[r2SCAN] Li2SrSnTe4 (space group I-42m, tetragonal) (remark: doubtful): ε(0) = 12.4
[SevenNet-l3i5 (machine-learned potential)] La2Rh4FeNiB2 (space group I4/mmm, tetragonal): compression modulus = 139 GPa